Calculations on the band of the C-C stretch of CH bonded to two C and Zr (mixed with the bend of CH bonded to two C and Zr; the higher in wavenumber of 2 such; 2 modes per cell) at the reacting site after the step O-SiMe3* + ZrCp(NMe2)3 → O-Zr(C5H5)(NMe2)2* + SiMe3(NMe2) (earlier: SiMe3(NMe2) binds at O-H and loses NMe2 as HNMe2) on alpha-cristobalite SiO2 (101) surface carrying 4.9 × 10¹⁴ single silanols/cm² (1.6 nm² supercell) with r²SCAN+rVV10 (remark: not checked against measurements; the product may have lower forms) yield an infrared intensity (per cell, field normal to the surface) of 0.1 km/mol.